Calculated properties

Ag-Cu-Al compound AgCuAl2 (space group P4mm), (110) surface plane, 6.0 Å film by DFT-LDA -> mean nearest-neighbour distance 2.595 Å, z_max − z_min of the slab's atomic positions 4.356 Å, shortest interatomic contact 2.423 Å
1T-HfS2 (space group P-3m1), sheet, 3 layers by PBE+D3(BJ) -> mean nearest-neighbour distance 2.543 Å, z_max − z_min of the atomic positions 14.47 Å, average spacing between adjacent layers 5.776 Å
lithium aluminum disulfide (LiAlS2) (space group P3m1), (11-20) surface plane, 7.5 Å film by GGA-PBEsol -> mean nearest-neighbour distance 2.233 Å, z_max − z_min of the slab's atomic positions 6.578 Å, shortest interatomic contact 2.109 Å
PbSiGe2 (space group Pmn21), (100) surface, 4.2 Å film by GGA-PBE -> mean nearest-neighbour distance 2.555 Å, z_max − z_min of the slab's atomic positions 2.886 Å, shortest interatomic contact 2.410 Å
cubic niobium carbide (001) surface, 13.4 Å film by GGA-PBE -> mean nearest-neighbour distance 2.181 Å, z_max − z_min of the slab's atomic positions 11.28 Å, shortest interatomic contact 2.073 Å
CoCuAl2 (space group P4/mmm), (110) surface, 4.0 Å film by GGA-PBEsol -> mean nearest-neighbour distance 2.470 Å, z_max − z_min of the slab's atomic positions 2.064 Å, shortest interatomic contact 2.441 Å
InGa2As3 (space group Imm2), (100) surface, 6.1 Å film by DFT-LDA -> mean nearest-neighbour distance 2.460 Å, z_max − z_min of the slab's atomic positions 4.680 Å, shortest interatomic contact 2.412 Å
CSi3 (11-20) surface (space group R3m), 8.2 Å film by GGA-PBEsol -> mean nearest-neighbour distance 1.996 Å, z_max − z_min of the slab's atomic positions 8.000 Å, shortest interatomic contact 1.824 Å
CaFI (11-20) surface (space group P6_3/mmc), 5.5 Å film by GGA-PBE -> mean nearest-neighbour distance 2.495 Å, z_max − z_min of the slab's atomic positions 3.405 Å, shortest interatomic contact 2.216 Å
rhenium cobalt boride ReCoB (space group Pnma), (100) surface plane, 5.6 Å film by GGA-PBEsol -> mean nearest-neighbour distance 2.092 Å, z_max − z_min of the slab's atomic positions 4.942 Å, shortest interatomic contact 1.964 Å
TiRuO4 (space group Cmmm), (010) surface, 6.6 Å film by GGA-PBEsol -> mean nearest-neighbour distance 1.870 Å, z_max − z_min of the slab's atomic positions 5.986 Å, shortest interatomic contact 1.809 Å
Ga-Al compound GaAl2 (space group C2/m), (100) surface plane, 7.0 Å film by GGA-PBEsol -> mean nearest-neighbour distance 2.822 Å, z_max − z_min of the slab's atomic positions 4.670 Å, shortest interatomic contact 2.819 Å
Pd-Ni-Al-Bi compound PdNiAlBi (space group Pmn2_1), (100) surface plane, 4.2 Å film by GGA-PBE -> mean nearest-neighbour distance 2.465 Å, z_max − z_min of the slab's atomic positions 2.370 Å, shortest interatomic contact 2.354 Å
beta-Ge3N4 (space group P63/m), (0001) surface, 4.7 Å film by GGA-PBE -> mean nearest-neighbour distance 1.800 Å, z_max − z_min of the slab's atomic positions 3.821 Å, shortest interatomic contact 1.743 Å
vanadium niobium tantalum carbide V2NbTa2C5 (space group Immm), (010) surface plane, 4.4 Å film by GGA-PBE -> mean nearest-neighbour distance 2.090 Å, z_max − z_min of the slab's atomic positions 2.583 Å, shortest interatomic contact 2.066 Å
ScBC (11-20) surface (space group P6_3/mmc), 8.7 Å film by r²SCAN -> mean nearest-neighbour distance 1.906 Å, z_max − z_min of the slab's atomic positions 7.850 Å, shortest interatomic contact 1.583 Å
hafnium platinum silicide HfPtSi (space group F-43m), (110) surface plane, 10.8 Å film by GGA-PBE -> mean nearest-neighbour distance 2.563 Å, z_max − z_min of the slab's atomic positions 8.741 Å, shortest interatomic contact 2.459 Å
Pt2ZrSe3Te3 (space group Cm), free-standing 2D crystal, 1 layer by r²SCAN+D3(BJ) -> mean nearest-neighbour distance 2.592 Å, z_max − z_min of the atomic positions 3.338 Å, a-axis lattice constant 3.841 Å, b-axis lattice constant 19.38 Å
Mo-Co compound MoCo3 (space group Pm-3m), (111) surface plane, 4.1 Å film by GGA-PBEsol -> mean nearest-neighbour distance 2.388 Å, z_max − z_min of the slab's atomic positions 1.959 Å, shortest interatomic contact 2.388 Å
C54 titanium disilicide (001) surface, 8.6 Å film by GGA-PBE -> mean nearest-neighbour distance 2.507 Å, z_max − z_min of the slab's atomic positions 6.427 Å, shortest interatomic contact 2.479 Å
rubidium palladium selenide Rb2Pd3Se4 (space group Fddd), (010) surface plane, 11.1 Å film by r²SCAN -> mean nearest-neighbour distance 2.667 Å, z_max − z_min of the slab's atomic positions 9.309 Å, shortest interatomic contact 2.393 Å
TiGeSi (space group F222), (110) surface, 8.4 Å film by GGA-PBEsol -> mean nearest-neighbour distance 2.528 Å, z_max − z_min of the slab's atomic positions 7.487 Å, shortest interatomic contact 2.484 Å
CuZrSiAs (100) surface (space group P4/nmm), 3.6 Å film by GGA-PBEsol -> mean nearest-neighbour distance 2.452 Å, z_max − z_min of the slab's atomic positions 2.925 Å, shortest interatomic contact 2.359 Å
barium disulfide (BaS2) (space group Cmmm), (100) surface plane, 6.5 Å film by GGA-PBE -> mean nearest-neighbour distance 2.646 Å, z_max − z_min of the slab's atomic positions 4.469 Å, shortest interatomic contact 2.045 Å